We ran r2SCAN on hexagonal Zr3Os3Si2B (P-62m) (remark: with spin-orbit coupling) and found that its energy above competing phases is 45 meV/atom.